Formula & Symmetry & Case & Functional & Remark & Isotropic component of the tin-119 hyperfine tensor [MHz] & ¹¹⁹Sn dipolar hyperfine coupling T (A∥ = a$_{iso}$ + 2T) [MHz] \\
\hline
rutile tin(IV) oxide & P4$_2$/mnm, tetragonal & Sn-site vacancy, charge -1, spin 1/2, about C1 symmetry, nucleus: Sn with 6 O at 2.00 to 2.26 Å, 3.07 Å from the atom with the most spin & PBEsol on HSE06 geometries & the state is in doubt; the isotropic part lacks core polarization & 58.9 & -2.40 \\